Task: estimate the rev-vdW-DF2 result for NH3/Ir(211) with 1.6 acac nm⁻² preadsorbed (1.82 nm² cell, acac: acetylacetonate) (remark: the layer rearranges into a lower form than its reference; the search may have missed a lower arrangement of the layer).
Answer: shortest N–Ir bond length between adsorbate and surface 2.15 Å and longest nitrogen-hydrogen bond length in the adsorbate 1.03 Å

Q: What does RPBE give for nitrogen atom adsorbed on the clean (110) facet of IrO2 (coverage 0.83 per nm²) (remark: the thin slab distorts; at best metastable, as a reacted form is lower in r2SCAN+rVV10; a bond of the surface opens)?
A: The shortest bond from adsorbate N to surface Ir is 1.90 Å.